crystal; symmetry; case; method; remark; result
NiMnCd2S4; P3m1, No. 156; (1,1) superlattice; AM05; -; "density of states N(E) averaged over approximately EF ± 0.4 eV 0.440 states/eV per atom; electron spin polarization in an energy window around EF -22.77 %; highest spin moment of any atom 4.241 μ_B"
NbWSe2Te2; P3m1; -; PBE+D3(BJ); -; formation enthalpy -0.45 eV atom⁻¹
CdPbSeS; R3m, No. 160; -; PET-OMAD-S (machine-learned potential); -; bulk elastic modulus 63 GPa
Cu2Ni2RhCo; P3m1, No. 156; (2,2) superlattice; DFT (PBEsol); -; "density of states N(E) averaged over approximately EF ± 0.4 eV 1.147 states/eV per atom; electron spin polarization in an energy window around EF -44.63 %; highest spin moment of any atom 1.622 μ_B"
ZnMgO2; P3m1, No. 156; (2,2) superlattice; rigid-ion Morse (force field); -; average volume per atom 11.8 Å3/atom
Ga2SeS; -; two-dimensional crystal, 2L, θ = 180°, S atop Ga; r²SCAN+rVV10; doubtful; CBM depth below vacuum 3.70 eV
TaWSe2S2; P-6m2; 2 + 2 superlattice; rev-vdW-DF2; -; average volume per atom 19.9 Å3/atom
In6N2P2SbAs; P3m1, No. 156; (1,1) superlattice; DFT (PBE); -; formation enthalpy 0.10 eV atom⁻¹
ScSbSe2Te; -; two-dimensional crystal, 2L, θ = 180°, Te atop Se; PBE+D3(BJ); doubtful: the smearing may have much effect on the result; CBM depth below vacuum 3.93 eV
Y2TaNbO8; P-4m2; 1 + 1 superlattice; DFT (PBEsol); -; formation enthalpy -3.20 eV atom⁻¹
GdC; Fm-3m; -; WC; doubtful; "density of states N(E) averaged over approximately EF ± 0.4 eV 1.065 states/eV per atom; electron spin polarization in an energy window around EF -18.43 %"
Zn4S2TeSe; I-42m; -; DFT (PBEsol); -; formation enthalpy -0.64 eV atom⁻¹
PdAs2; C2/c, No. 15; -; MACE-MPA-0 (machine-learned potential); -; "Hill-averaged shear modulus GH 36.28 GPa; VRH Young's modulus 94.73 GPa; νH 0.305; speed of sound (longitudinal, polycrystalline) 4.316 km s⁻¹; isotropic aggregate VS 2.284 km s⁻¹; elastic-constant Debye temperature TD 278.2 K"
CuCoAs4; P-1, No. 2; -; DFT (PBE); -; "unit cell dimension a 3.600 Å; b-axis length 5.171 Å; c 6.056 Å; theoretical density 6.594 g/cm³; mean NN distance 2.353 Å; mean As–neighbor distance (4 nearest neighbors) 2.435 Å"
W6ReMo; Pmmm; 2 + 2 superlattice; MACE-MPA-0 (machine-learned potential); -; formation enthalpy 0.14 eV atom⁻¹
Sn4S2SeTe; Pm, No. 6; -; GW (G₀W₀@PBE); -; calculated Eg 0.50 eV
Y2Te2Se; -; two-dimensional crystal, bilayer, parallel stacking, Te over Te; PBE+D3(BJ); -; VBM depth below vacuum 5.67 eV
V2TiHfC2N2; P4/mmm, No. 123; (2,2) superlattice; DFT (PBE); doubtful: it includes the strain energy of another functional's geometry; formation enthalpy -0.88 eV atom⁻¹
AuCsO; Cmcm, No. 63; -; SevenNet-0 (machine-learned potential); -; formation enthalpy -0.86 eV atom⁻¹
Ni2GeSi; P2_1/m, No. 11; -; SCAN; doubtful: it includes the strain energy of another functional's geometry; formation enthalpy -0.42 eV atom⁻¹
HfS2; -; sheet, two layers, parallel, S over Hf; HSE06@PBE; -; calculated Eg 1.93 eV
AlInAs2; R3m, No. 160; -; DFT (PBE); -; "unit cell dimension a 4.210 Å; c 20.66 Å; theoretical density 4.582 g/cm³; mean NN distance 2.528 Å; mean As–neighbor distance (4 nearest neighbors) 2.581 Å"
BiSbSe2Te; -; two-dimensional crystal; HSEsol; doubtful; CBM depth below vacuum 4.69 eV
Sr2BiTaO6; Amm2; -; DFT (PBEsol); -; formation enthalpy -2.44 eV atom⁻¹
CoO2; -; two-dimensional crystal; r²SCAN+D3(BJ); -; calculated Eg 0.00 eV
InBN2; P3m1, No. 156; -; WC; -; harmonic mean of the directional hole effective masses 0.381 m0
Li2BrCl; R-3m, No. 166; (4,4) superlattice; PET-MAD-S 1.6 (machine-learned potential); -; average volume per atom 18.6 Å3/atom
NbSe2; -; two-dimensional crystal, two monolayers stacked with a 180° twist, selenium over hollow sites; DFT-LDA; -; work function Φ 5.84 eV
ZnCd3TeSSe2; Pm, No. 6; (2,2) superlattice; DFT (PBE); doubtful: it includes the strain energy of another functional's geometry; formation enthalpy -0.56 eV atom⁻¹
GaInS2; -; two-dimensional crystal, bilayer, parallel stacking, S over S; HSE06@PBE; doubtful; CBM depth below vacuum 4.56 eV
Sb2SSeTe; -; two-dimensional crystal; r²SCAN+D3(BJ); doubtful; VBM depth below vacuum 5.96 eV
CdMgO2; P4/mmm, No. 123; -; SevenNet-0 (machine-learned potential); -; formation enthalpy -1.76 eV atom⁻¹